compound; symmetry; system; theory; remark; formation energy per atom [eV/atom]; experiment
Co4 Cu1 Ni3 P4; I-42m; -; PET-OMat-S (machine-learned potential); -; -0.39; -
HfTiNbSn; P4mm; -; OFR2; doubtful: it includes the strain energy of another functional's geometry; -0.27; -
Ag4 Cu3; C2/m; -; MACE-MPA-0 (machine-learned potential); -; 0.07; -
SrInAlGe2; P3m1; -; optB88-vdW; doubtful: it includes the strain energy of another functional's geometry; -0.35; -
Al1 Br4 Ni3 Te4; P1; -; SevenNet-l3i5 (machine-learned potential); doubtful: it includes the strain energy of another functional's geometry; -0.39; -
F6 Mo1 Zn1; R-3; -; r2SCAN meta-GGA; -; -2.65; -
ordered SrTe0.75Se1.25; P1; -; r²SCAN+D3(BJ); doubtful: it includes the strain energy of another functional's geometry; -1.45; -
Ca1 Ni2 Sb2 Zr1; R3m; -; DFT-LDA; doubtful: it includes the strain energy of another functional's geometry; -0.73; -
Ba1 Pd2 Sb1 Sn1; P21/m; -; PET-OMat-S (machine-learned potential); -; -0.76; -
In2 N3 Sc1; P-3m1; -; r²SCAN+D3(BJ)-ATM; -; -0.73; -
Ge1 Te3 Ti1; R-3; -; DFT-LDA; -; -0.37; -
Ir1 Ru2 Ti4; P-1; -; r²SCAN+SOC; doubtful: it includes the strain energy of another functional's geometry; -0.79; -
Al3 Pd1 Sc3 Si2; P-62m; -; OFR2; doubtful: it includes the strain energy of another functional's geometry; -0.80; -
BaPb4S5; Immm; -; MS1; doubtful: it includes the strain energy of another functional's geometry; -0.84; -
BaSb2O4; C2/m; -; PBEsol+D3; doubtful: it includes the strain energy of another functional's geometry; -1.88; -
Mg2ZnCd2HgTe6; Cm; -; DFT (PBEsol); -; -0.48; -
Nb2 Si6 Ta1; C222; -; DFT (PBEsol); -; -0.64; -
stage-2 lithiated graphite (LiC12); -; isolated sheet, 1 layer; DFT-LDA; doubtful: it includes the strain energy of another functional's geometry; -0.01; -
Sc3AuAl2; P4/mmm; -; r2SCAN meta-GGA; -; -0.61; -
Ag2 Se1 Si1 Te2; Cmc21; -; HSE06 hybrid DFT; -; -0.21; -
anti-bixbyite magnesium nitride; -; -; rev-vdW-DF2; doubtful: it includes the strain energy of another functional's geometry; -0.89; formation enthalpy = -461.5 kJ/mol (cubic, 298 K)
CoIr3Sb4P4; P1; -; PET-OMat-S+D3(BJ) (machine-learned potential); -; -0.55; -
I2 S2 Zr1; P-1; -; r²SCAN+D3(BJ); -; -1.31; -
ordered AgGaTe0.5Se1.5; Fmm2; -; DFT (PBEsol); -; -0.33; -